intermetallic Mg2AuAg, thin (110)-oriented layer, around 9 angstroms thick, outermost silver swapped out for palladium by TM (remark: doubtful: the k-mesh, or the interpolation on it, may be too coarse) → work function 4.07 eV
orthorhombic CV2, (110) surface plane, d_slab = 7.1 Å by GGA-PBEsol → work function 3.19 eV
HfPd3, (0001) film, about 12 Å thick, with Ni for the outermost Pd by HSE → work function 4.66 eV
Ca3PdGa3Ge2 (calcium palladium gallium germanide) [No. 189], (10-10) surface plane, d_slab = 17.9 Å by HSE → work function 3.12 eV